Q: What does r2SCAN give for NaKF2 (R-3m)?
A: The mean lattice thermal conductivity at 300 K is 3.555 W/(m K), the lattice thermal conductivity across the c axis at 300 K is 3.166 W/(m K), the lattice thermal conductivity along the c axis at 300 K is 4.332 W/(m K) and the mean lattice thermal conductivity at 300 K with a single isotope of each element is 3.562 W/(m K).